First-principles data

compound & case & method & remark & result \\
\hline
gaseous Zr(OMe)4(NHMe2) & name: (dimethylamine)tetramethoxozirconium & G0W0@ωB97X-D3(BJ)//ωB97X-D3(BJ) & not checked against measurements & vertical ionization energy from occupied level 13 (counted from the HOMO, degenerate levels as one) 16.1 eV; vertical ionization energy from occupied level 14 (counted from the HOMO, degenerate levels as one) 17.2 eV; vertical ionization energy from occupied level 15 (counted from the HOMO, degenerate levels as one) 21.3 eV; vertical ionization energy from occupied level 16 (counted from the HOMO, degenerate levels as one) 21.3 eV; vertical ionization energy from occupied level 17 (counted from the HOMO, degenerate levels as one) 23.2 eV; vertical ionization energy from occupied level 18 (counted from the HOMO, degenerate levels as one) 28.8 eV \\
gaseous AlMe(hfac) & name: (hexafluoroacetylacetonato)(methyl)aluminium & G0W0@ωB97X-D3(BJ)//ωB97X-D3(BJ) & not checked against measurements & vertical ionization energy from occupied level 13 (counted from the HOMO, degenerate levels as one) 15.2 eV; vertical ionization energy from occupied level 14 (counted from the HOMO, degenerate levels as one) 15.2 eV; vertical ionization energy from occupied level 15 (counted from the HOMO, degenerate levels as one) 15.5 eV; vertical ionization energy from occupied level 16 (counted from the HOMO, degenerate levels as one) 15.6 eV; vertical ionization energy from occupied level 17 (counted from the HOMO, degenerate levels as one) 15.9 eV; vertical ionization energy from occupied level 18 (counted from the HOMO, degenerate levels as one) 16.6 eV \\
gaseous Nb(NtBu)F2 & name: (tert-butylimido)difluoroniobium & G0W0@ωB97X-D3(BJ)//ωB97X-D3(BJ) & not checked against measurements & vertical ionization energy from occupied level 13 (counted from the HOMO, degenerate levels as one) 15.6 eV; vertical ionization energy from occupied level 14 (counted from the HOMO, degenerate levels as one) 15.7 eV; vertical ionization energy from occupied level 15 (counted from the HOMO, degenerate levels as one) 15.7 eV; vertical ionization energy from occupied level 16 (counted from the HOMO, degenerate levels as one) 17.9 eV; vertical ionization energy from occupied level 17 (counted from the HOMO, degenerate levels as one) 22.5 eV; vertical ionization energy from occupied level 18 (counted from the HOMO, degenerate levels as one) 23.0 eV \\
gaseous MoCp(CO)3 & name: tricarbonyl(cyclopentadienyl)molybdenum & G0W0@ωB97X-D3(BJ)//ωB97X-D3(BJ) & not checked against measurements & vertical ionization energy from occupied level 13 (counted from the HOMO, degenerate levels as one) 18.1 eV; vertical ionization energy from occupied level 14 (counted from the HOMO, degenerate levels as one) 18.1 eV; vertical ionization energy from occupied level 15 (counted from the HOMO, degenerate levels as one) 18.1 eV; vertical ionization energy from occupied level 16 (counted from the HOMO, degenerate levels as one) 18.2 eV; vertical ionization energy from occupied level 17 (counted from the HOMO, degenerate levels as one) 18.3 eV; vertical ionization energy from occupied level 18 (counted from the HOMO, degenerate levels as one) 18.5 eV \\
gaseous AlH(CF3) & name: hydrido(trifluoromethyl)aluminium & G0W0@ωB97X-D3(BJ)//ωB97X-D3(BJ) & not checked against measurements & vertical ionization energy from occupied level 13 (counted from the HOMO, degenerate levels as one) 40.0 eV \\
gaseous P(vinyl)3 & name: trivinylphosphine & G0W0@ωB97X-D3(BJ)//ωB97X-D3(BJ) & - & vertical ionization energy from occupied level 13 (counted from the HOMO, degenerate levels as one) 18.8 eV; vertical ionization energy from occupied level 14 (counted from the HOMO, degenerate levels as one) 19.4 eV \\
gaseous Ti(NMe2)3(SMe) & name: tris(dimethylamido)(methanethiolato)titanium & G0W0@ωB97X-D3(BJ)//ωB97X-D3(BJ) & not checked against measurements & vertical ionization energy from occupied level 13 (counted from the HOMO, degenerate levels as one) 15.3 eV; vertical ionization energy from occupied level 14 (counted from the HOMO, degenerate levels as one) 15.6 eV; vertical ionization energy from occupied level 15 (counted from the HOMO, degenerate levels as one) 15.9 eV; vertical ionization energy from occupied level 16 (counted from the HOMO, degenerate levels as one) 19.0 eV; vertical ionization energy from occupied level 17 (counted from the HOMO, degenerate levels as one) 19.8 eV; vertical ionization energy from occupied level 18 (counted from the HOMO, degenerate levels as one) 22.8 eV \\
gaseous Zn(MeCp) & name: (methylcyclopentadienyl)zinc & G0W0@ωB97X-D3(BJ)//ωB97X-D3(BJ) & not checked against measurements & vertical ionization energy from occupied level 13 (counted from the HOMO, degenerate levels as one) 17.0 eV; vertical ionization energy from occupied level 14 (counted from the HOMO, degenerate levels as one) 17.7 eV; vertical ionization energy from occupied level 15 (counted from the HOMO, degenerate levels as one) 18.0 eV; vertical ionization energy from occupied level 16 (counted from the HOMO, degenerate levels as one) 21.3 eV; vertical ionization energy from occupied level 17 (counted from the HOMO, degenerate levels as one) 22.3 eV; vertical ionization energy from occupied level 18 (counted from the HOMO, degenerate levels as one) 23.8 eV \\
gaseous MnCp(CO)2(PF3) & name: dicarbonyl(cyclopentadienyl)(trifluorophosphine)manganese & G0W0@ωB97X-D3(BJ)//ωB97X-D3(BJ) & not checked against measurements & vertical ionization energy from occupied level 13 (counted from the HOMO, degenerate levels as one) 15.8 eV; vertical ionization energy from occupied level 14 (counted from the HOMO, degenerate levels as one) 17.1 eV; vertical ionization energy from occupied level 15 (counted from the HOMO, degenerate levels as one) 18.2 eV; vertical ionization energy from occupied level 16 (counted from the HOMO, degenerate levels as one) 18.3 eV; vertical ionization energy from occupied level 17 (counted from the HOMO, degenerate levels as one) 18.4 eV; vertical ionization energy from occupied level 18 (counted from the HOMO, degenerate levels as one) 18.8 eV \\
gaseous Hf(vinyl)(OMe)3 & name: trimethoxo(vinyl)hafnium & G0W0@ωB97X-D3(BJ)//ωB97X-D3(BJ) & not checked against measurements & vertical ionization energy from occupied level 13 (counted from the HOMO, degenerate levels as one) 23.2 eV; vertical ionization energy from occupied level 14 (counted from the HOMO, degenerate levels as one) 30.1 eV \\
gaseous Mo(C2H4)(CO)4 & name: tetracarbonyl(ethylene)molybdenum & G0W0@ωB97X-D3(BJ)//ωB97X-D3(BJ) & not checked against measurements & vertical ionization energy from occupied level 13 (counted from the HOMO, degenerate levels as one) 18.0 eV; vertical ionization energy from occupied level 14 (counted from the HOMO, degenerate levels as one) 18.6 eV; vertical ionization energy from occupied level 15 (counted from the HOMO, degenerate levels as one) 18.9 eV; vertical ionization energy from occupied level 16 (counted from the HOMO, degenerate levels as one) 20.0 eV; vertical ionization energy from occupied level 17 (counted from the HOMO, degenerate levels as one) 24.8 eV; vertical ionization energy from occupied level 18 (counted from the HOMO, degenerate levels as one) 33.5 eV \\
gaseous Al(O2CH)2 & name: bis(formato)aluminium & G0W0@ωB97X-D3(BJ)//ωB97X-D3(BJ) & not checked against measurements & vertical ionization energy from occupied level 13 (counted from the HOMO, degenerate levels as one) 21.6 eV; vertical ionization energy from occupied level 14 (counted from the HOMO, degenerate levels as one) 31.3 eV; vertical ionization energy from occupied level 15 (counted from the HOMO, degenerate levels as one) 34.7 eV \\
gaseous Mn(O2CH)2 & name: bis(formato)manganese & G0W0@ωB97X-D3(BJ)//ωB97X-D3(BJ) & not checked against measurements & vertical ionization energy from occupied level 13 (counted from the HOMO, degenerate levels as one) 16.8 eV; vertical ionization energy from occupied level 14 (counted from the HOMO, degenerate levels as one) 17.4 eV; vertical ionization energy from occupied level 15 (counted from the HOMO, degenerate levels as one) 20.6 eV; vertical ionization energy from occupied level 16 (counted from the HOMO, degenerate levels as one) 30.8 eV; vertical ionization energy from occupied level 17 (counted from the HOMO, degenerate levels as one) 33.8 eV \\
gaseous CoI3 & name: cobalt triiodide & G0W0@ωB97X-D3(BJ)//ωB97X-D3(BJ) & not checked against measurements & vertical ionization energy from occupied level 13 (counted from the HOMO, degenerate levels as one) 12.5 eV; vertical ionization energy from occupied level 14 (counted from the HOMO, degenerate levels as one) 14.1 eV; vertical ionization energy from occupied level 15 (counted from the HOMO, degenerate levels as one) 14.8 eV; vertical ionization energy from occupied level 16 (counted from the HOMO, degenerate levels as one) 20.9 eV; vertical ionization energy from occupied level 17 (counted from the HOMO, degenerate levels as one) 21.3 eV; vertical ionization energy from occupied level 18 (counted from the HOMO, degenerate levels as one) 21.4 eV \\
gaseous tBuNH2 & name: tert-butylamine & G0W0@ωB97X-D3(BJ)//ωB97X-D3(BJ) & not checked against measurements & vertical ionization energy from occupied level 13 (counted from the HOMO, degenerate levels as one) 22.4 eV; vertical ionization energy from occupied level 14 (counted from the HOMO, degenerate levels as one) 24.5 eV; vertical ionization energy from occupied level 15 (counted from the HOMO, degenerate levels as one) 27.9 eV \\
gaseous Fe(C4H6)(CO)3 & name: (butadiene)tricarbonyliron & G0W0@ωB97X-D3(BJ)//ωB97X-D3(BJ) & not checked against measurements & vertical ionization energy from occupied level 13 (counted from the HOMO, degenerate levels as one) 15.6 eV; vertical ionization energy from occupied level 14 (counted from the HOMO, degenerate levels as one) 15.9 eV; vertical ionization energy from occupied level 15 (counted from the HOMO, degenerate levels as one) 16.4 eV; vertical ionization energy from occupied level 16 (counted from the HOMO, degenerate levels as one) 17.2 eV; vertical ionization energy from occupied level 17 (counted from the HOMO, degenerate levels as one) 18.0 eV; vertical ionization energy from occupied level 18 (counted from the HOMO, degenerate levels as one) 18.7 eV \\
gaseous ScEt2(OH) & name: diethyl(hydroxo)scandium & G0W0@ωB97X-D3(BJ)//ωB97X-D3(BJ) & not checked against measurements & vertical ionization energy from occupied level 13 (counted from the HOMO, degenerate levels as one) 37.8 eV \\
gaseous Ir(SiH3)(CO)2 & name: dicarbonyl(silyl)iridium & G0W0@ωB97X-D3(BJ)//ωB97X-D3(BJ) & not checked against measurements & vertical ionization energy from occupied level 13 (counted from the HOMO, degenerate levels as one) 19.7 eV; vertical ionization energy from occupied level 14 (counted from the HOMO, degenerate levels as one) 35.1 eV \\
gaseous RuCl(NH2) & name: amidochlororuthenium & G0W0@ωB97X-D3(BJ)//ωB97X-D3(BJ) & not checked against measurements & vertical ionization energy from occupied level 13 (counted from the HOMO, degenerate levels as one) 13.0 eV; vertical ionization energy from occupied level 14 (counted from the HOMO, degenerate levels as one) 14.2 eV; vertical ionization energy from occupied level 15 (counted from the HOMO, degenerate levels as one) 15.1 eV; vertical ionization energy from occupied level 16 (counted from the HOMO, degenerate levels as one) 16.5 eV; vertical ionization energy from occupied level 17 (counted from the HOMO, degenerate levels as one) 16.9 eV; vertical ionization energy from occupied level 18 (counted from the HOMO, degenerate levels as one) 23.8 eV \\
gaseous CoF2Cl & name: chlorodifluorocobalt & G0W0@ωB97X-D3(BJ)//ωB97X-D3(BJ) & not checked against measurements & vertical ionization energy from occupied level 13 (counted from the HOMO, degenerate levels as one) 15.7 eV; vertical ionization energy from occupied level 14 (counted from the HOMO, degenerate levels as one) 16.1 eV; vertical ionization energy from occupied level 15 (counted from the HOMO, degenerate levels as one) 16.6 eV; vertical ionization energy from occupied level 16 (counted from the HOMO, degenerate levels as one) 17.6 eV; vertical ionization energy from occupied level 17 (counted from the HOMO, degenerate levels as one) 17.8 eV; vertical ionization energy from occupied level 18 (counted from the HOMO, degenerate levels as one) 18.3 eV \\
gaseous AlMe(OSiMe3) & name: methyl(trimethylsiloxo)aluminium & G0W0@ωB97X-D3(BJ)//ωB97X-D3(BJ) & not checked against measurements & vertical ionization energy from occupied level 13 (counted from the HOMO, degenerate levels as one) 22.8 eV; vertical ionization energy from occupied level 14 (counted from the HOMO, degenerate levels as one) 29.3 eV \\
gaseous SiMe3(CF3) & name: trimethyl(trifluoromethyl)silane & G0W0@ωB97X-D3(BJ)//ωB97X-D3(BJ) & not checked against measurements & vertical ionization energy from occupied level 13 (counted from the HOMO, degenerate levels as one) 22.6 eV; vertical ionization energy from occupied level 14 (counted from the HOMO, degenerate levels as one) 22.8 eV; vertical ionization energy from occupied level 15 (counted from the HOMO, degenerate levels as one) 23.7 eV; vertical ionization energy from occupied level 16 (counted from the HOMO, degenerate levels as one) 37.6 eV; vertical ionization energy from occupied level 17 (counted from the HOMO, degenerate levels as one) 40.0 eV \\
gaseous Co(MeCp)(chd) & name: (1,3-cyclohexadiene)(methylcyclopentadienyl)cobalt & G0W0@ωB97X-D3(BJ)//ωB97X-D3(BJ) & not checked against measurements & vertical ionization energy from occupied level 13 (counted from the HOMO, degenerate levels as one) 13.5 eV; vertical ionization energy from occupied level 14 (counted from the HOMO, degenerate levels as one) 13.7 eV; vertical ionization energy from occupied level 15 (counted from the HOMO, degenerate levels as one) 14.3 eV; vertical ionization energy from occupied level 16 (counted from the HOMO, degenerate levels as one) 14.6 eV; vertical ionization energy from occupied level 17 (counted from the HOMO, degenerate levels as one) 15.2 eV; vertical ionization energy from occupied level 18 (counted from the HOMO, degenerate levels as one) 16.1 eV \\
gaseous IrCp(CNMe) & name: (cyclopentadienyl)(methyl isocyanide)iridium & G0W0@ωB97X-D3(BJ)//ωB97X-D3(BJ) & not checked against measurements; a ground state's spin is unsure & vertical ionization energy from occupied level 13 (counted from the HOMO, degenerate levels as one) 13.7 eV; vertical ionization energy from occupied level 14 (counted from the HOMO, degenerate levels as one) 13.9 eV; vertical ionization energy from occupied level 15 (counted from the HOMO, degenerate levels as one) 15.0 eV; vertical ionization energy from occupied level 16 (counted from the HOMO, degenerate levels as one) 16.1 eV; vertical ionization energy from occupied level 17 (counted from the HOMO, degenerate levels as one) 17.5 eV; vertical ionization energy from occupied level 18 (counted from the HOMO, degenerate levels as one) 17.8 eV \\
gaseous Ni(O)H & name: hydridooxonickel & G0W0@ωB97X-D3(BJ)//ωB97X-D3(BJ) & not checked against measurements; a ground state's spin is unsure & vertical ionization energy from occupied level 13 (counted from the HOMO, degenerate levels as one) 15.4 eV; vertical ionization energy from occupied level 14 (counted from the HOMO, degenerate levels as one) 15.9 eV; vertical ionization energy from occupied level 15 (counted from the HOMO, degenerate levels as one) 27.8 eV; vertical ionization energy from occupied level 16 (counted from the HOMO, degenerate levels as one) 30.4 eV \\
gaseous GaCl(OH) & name: chloro(hydroxo)gallium & G0W0@ωB97X-D3(BJ)//ωB97X-D3(BJ) & not checked against measurements & vertical ionization energy from occupied level 13 (counted from the HOMO, degenerate levels as one) 30.9 eV \\
gaseous WOCl4(OH2) & name: aquatetrachlorooxotungsten & G0W0@ωB97X-D3(BJ)//ωB97X-D3(BJ) & not checked against measurements & vertical ionization energy from occupied level 13 (counted from the HOMO, degenerate levels as one) 15.1 eV; vertical ionization energy from occupied level 14 (counted from the HOMO, degenerate levels as one) 15.3 eV; vertical ionization energy from occupied level 15 (counted from the HOMO, degenerate levels as one) 17.3 eV; vertical ionization energy from occupied level 16 (counted from the HOMO, degenerate levels as one) 20.7 eV; vertical ionization energy from occupied level 17 (counted from the HOMO, degenerate levels as one) 24.9 eV; vertical ionization energy from occupied level 18 (counted from the HOMO, degenerate levels as one) 25.5 eV \\
gaseous Rh(CO)(PF3) & name: carbonyl(trifluorophosphine)rhodium & G0W0@ωB97X-D3(BJ)//ωB97X-D3(BJ) & not checked against measurements & vertical ionization energy from occupied level 13 (counted from the HOMO, degenerate levels as one) 16.0 eV; vertical ionization energy from occupied level 14 (counted from the HOMO, degenerate levels as one) 17.2 eV; vertical ionization energy from occupied level 15 (counted from the HOMO, degenerate levels as one) 18.4 eV; vertical ionization energy from occupied level 16 (counted from the HOMO, degenerate levels as one) 19.0 eV; vertical ionization energy from occupied level 17 (counted from the HOMO, degenerate levels as one) 19.1 eV; vertical ionization energy from occupied level 18 (counted from the HOMO, degenerate levels as one) 22.3 eV \\
gaseous SiCl2(NH2) & name: amidodichlorosilicon & G0W0@ωB97X-D3(BJ)//ωB97X-D3(BJ) & not checked against measurements & vertical ionization energy from occupied level 13 (counted from the HOMO, degenerate levels as one) 17.7 eV; vertical ionization energy from occupied level 14 (counted from the HOMO, degenerate levels as one) 17.9 eV; vertical ionization energy from occupied level 15 (counted from the HOMO, degenerate levels as one) 25.2 eV; vertical ionization energy from occupied level 16 (counted from the HOMO, degenerate levels as one) 25.7 eV; vertical ionization energy from occupied level 17 (counted from the HOMO, degenerate levels as one) 27.7 eV \\
gaseous BF3(OMe2) & name: (dimethyl ether)trifluoroboron & G0W0@ωB97X-D3(BJ)//ωB97X-D3(BJ) & not checked against measurements & vertical ionization energy from occupied level 13 (counted from the HOMO, degenerate levels as one) 23.2 eV; vertical ionization energy from occupied level 14 (counted from the HOMO, degenerate levels as one) 25.1 eV; vertical ionization energy from occupied level 15 (counted from the HOMO, degenerate levels as one) 34.1 eV; vertical ionization energy from occupied level 16 (counted from the HOMO, degenerate levels as one) 36.6 eV; vertical ionization energy from occupied level 17 (counted from the HOMO, degenerate levels as one) 37.7 eV \\
gaseous P(OMe)3 & name: trimethoxyphosphine & G0W0@ωB97X-D3(BJ)//ωB97X-D3(BJ) & - & vertical ionization energy from occupied level 13 (counted from the HOMO, degenerate levels as one) 17.1 eV; vertical ionization energy from occupied level 14 (counted from the HOMO, degenerate levels as one) 19.2 eV \\
gaseous PtCpMe3 & name: (cyclopentadienyl)trimethylplatinum & G0W0@ωB97X-D3(BJ)//ωB97X-D3(BJ) & not checked against measurements & vertical ionization energy from occupied level 13 (counted from the HOMO, degenerate levels as one) 18.3 eV; vertical ionization energy from occupied level 14 (counted from the HOMO, degenerate levels as one) 21.2 eV; vertical ionization energy from occupied level 15 (counted from the HOMO, degenerate levels as one) 22.0 eV; vertical ionization energy from occupied level 16 (counted from the HOMO, degenerate levels as one) 22.8 eV; vertical ionization energy from occupied level 17 (counted from the HOMO, degenerate levels as one) 27.3 eV \\